r2SCAN+U+rVV10 shifted to the HSE06 gap run on monoclinic FeZrBr₇ [Pc] finished: static index of refraction (electronic only) = 1.98, high-frequency dielectric constant ε_∞ = 3.93, real part of the complex refractive index at 589 nm = 2.12, long-wavelength Δn = 0.069, birefringence at a wavelength of 589 nm = 0.106, photon energy at which the direct absorption coefficient reaches 1 μm⁻¹ = 2.75 eV